Calculated properties

We ran r2SCAN on AlTaO$_{4}$ (aluminum orthotantalate) (Cmc2$_{1}$) (under +2.25% shear between [001] and [010]) and found that its average distance from each atom to its closest neighbor is 1.834 Å, its minimum first-shell distance around Al is 1.785 Å and its maximum distance from Al to its first-shell neighbors is 1.943 Å. We ran PBE+D3(BJ) on InGa$_{3}$Se$_{3}$S (P3m1) (under +1.5% shear between [11$\bar{2}$0] and [0001]) and found that its average distance from each atom to its closest neighbor is 2.488 Å, its minimum first-shell distance around Se is 2.485 Å and its maximum distance from Se to its first-shell neighbors is 2.607 Å. We ran r2SCAN on PtCu$_{3}$ (C2/m) (-2.25% biaxial strain in (100), no Poisson relaxation) and found that its average distance from each atom to its closest neighbor is 2.510 Å, its minimum first-shell distance around Cu is 2.487 Å and its maximum distance from Cu to its first-shell neighbors is 2.671 Å. When TiWRu$_{2}$ (P4/mmm) (lattice fixed to that of TiNbRu$_{2}$) is calculated with PBEsol, the average distance from each atom to its closest neighbor is 2.650 Å and the ⟨d$_{NN}$⟩ (W site, 14-fold coordination) is 2.885 Å. We ran PBEsol on Pb2TiNbO6 (P4/mmm) (-4.5% uniaxial strain along [110], other dimensions held) and found that its average distance from each atom to its closest neighbor is 2.100 Å, its minimum first-shell distance around Pb is 2.686 Å and its maximum distance from Pb to its first-shell neighbors is 2.887 Å. When Rb$_{2}$NaBiCl$_{6}$ (P4/mmm) (+2% biaxial strain in (001), no Poisson relaxation) is calculated with PBE, the average distance from each atom to its closest neighbor is 2.881 Å, the minimum first-shell distance around Cl is 2.667 Å and the maximum distance from Cl to its first-shell neighbors is 2.786 Å. We ran PBE on ordered Sn$_{1.5}$Ge$_{1.5}$N$_{4}$ (R3) (+1.6% biaxial strain in (0001), no Poisson relaxation) and found that its average distance from each atom to its closest neighbor is 1.923 Å, its minimum first-shell distance around N is 1.858 Å and its maximum distance from N to its first-shell neighbors is 2.084 Å. We ran LDA on Zn2AsBr (R3m) (+2.25% uniaxial strain along [11-20], other dimensions held) and found that its average distance from each atom to its closest neighbor is 2.398 Å, its minimum first-shell distance around Zn is 2.314 Å and its maximum distance from Zn to its first-shell neighbors is 2.371 Å. We ran PBEsol on MoSb (P6$_{3}$/mmc) (remark: doubtful) and found that its average distance from each atom to its closest neighbor is 2.701 Å and its ⟨d$_{NN}$⟩ (Mo site, 8-fold coordination) is 2.754 Å. We ran PBEsol on Fe5PtNi4 (P4/mmm) (+1.8% shear strain between [100] and [001]) and found that its average distance from each atom to its closest neighbor is 2.475 Å, its minimum first-shell distance around Fe is 2.466 Å and its maximum distance from Fe to its first-shell neighbors is 2.674 Å. When orthorhombic iron diselenide (+2% biaxial strain in (010), no Poisson relaxation) is calculated with PBE, the average distance from each atom to its closest neighbor is 2.388 Å, the minimum first-shell distance around Se is 2.388 Å and the maximum distance from Se to its first-shell neighbors is 2.641 Å. We ran r2SCAN on Lu2Si2O7 (Fd-3m) (+1% uniaxial strain along [110], other dimensions held) and found that its average distance from each atom to its closest neighbor is 1.886 Å, its minimum first-shell distance around Si is 1.814 Å and its maximum distance from Si to its first-shell neighbors is 1.832 Å. We ran PBE on eta-AuSn$_{4}$ (Ccce) (+1.6% biaxial strain in (010), no Poisson relaxation) and found that its average distance from each atom to its closest neighbor is 2.935 Å, its minimum first-shell distance around Sn is 2.935 Å and its maximum distance from Sn to its first-shell neighbors is 3.128 Å. When PbSi$_{4}$C$_{4}$Sn (P3m1) (+2.4% biaxial strain in (0001), no Poisson relaxation) is calculated with rev-vdW-DF2, the average distance from each atom to its closest neighbor is 2.014 Å, the minimum first-shell distance around Sn is 2.105 Å and the maximum distance from Sn to its first-shell neighbors is 2.222 Å. When Ga$_{2}$NP (P$\bar{6}$m2) (lattice fixed to that of Al$_{2}$NP) is calculated with r2SCAN+D3(BJ), the average distance from each atom to its closest neighbor is 2.070 Å and the ⟨d$_{NN}$⟩ (Ga site, 3-fold coordination) is 2.070 Å. We ran r2SCAN on a two-dimensional structure of Bi$_{2}$Se$_{2}$Te and found that its average distance from each atom to its closest neighbor is 2.981 Å, its geometric thickness (center to center of the outermost atoms) is 7.110 Å, its lattice parameter along the a axis is 4.237 Å and its ⟨d$_{NN}$⟩ (Bi site, 6-fold coordination) is 3.027 Å. When Na3As-type trisodium antimonide (+3% uniaxial deformation along [1$\bar{1}$00], cell otherwise fixed) is calculated with PBEsol, the average distance from each atom to its closest neighbor is 3.115 Å, the minimum first-shell distance around Sb is 3.097 Å and the maximum distance from Sb to its first-shell neighbors is 3.573 Å. When ZrMnCu2 (P4mm) (on the lattice of ZrTiCu2) is calculated with PBEsol, the average distance from each atom to its closest neighbor is 2.657 Å and the Mn-site bond distance averaged over the first neighbor shell is 2.726 Å. We ran r2SCAN on TiZr3O8 (I4/mmm) (on the lattice of HfZr3O8) and found that its average distance from each atom to its closest neighbor is 2.172 Å and its ⟨d$_{NN}$⟩ (Ti site, 8-fold coordination) is 2.158 Å. We ran PBE on delafossite copper indium oxide (R$\bar{3}$m) (+1.6% biaxial strain in (10$\bar{1}$0), no Poisson relaxation) and found that its average distance from each atom to its closest neighbor is 1.965 Å, its minimum first-shell distance around In is 2.227 Å and its maximum distance from In to its first-shell neighbors is 2.244 Å. We ran PBE on T2-phase sodium metaniobate (+2% biaxial strain in (110), no Poisson relaxation) and found that its average distance from each atom to its closest neighbor is 2.129 Å, its minimum first-shell distance around Na is 2.618 Å and its maximum distance from Na to its first-shell neighbors is 3.080 Å. When InGaSe3 (P63/mmc) (on the lattice of InGaS3) is calculated with PBE, the average distance from each atom to its closest neighbor is 2.475 Å and the Se-site bond distance averaged over the first neighbor shell is 2.565 Å. We ran LDA on Al$_{3}$BP$_{4}$ (R3m) (lattice fixed to that of Al$_{3}$BAs$_{4}$) and found that its average distance from each atom to its closest neighbor is 2.282 Å and its P-site bond distance averaged over the first neighbor shell is 2.356 Å. When ZrSnSi$_{2}$O$_{8}$ (Pm) (lattice fixed to that of ZrTiSi$_{2}$O$_{8}$) is calculated with PBEsol, the average distance from each atom to its closest neighbor is 1.723 Å and the ⟨d$_{NN}$⟩ (Sn site, 4-fold coordination) is 1.927 Å.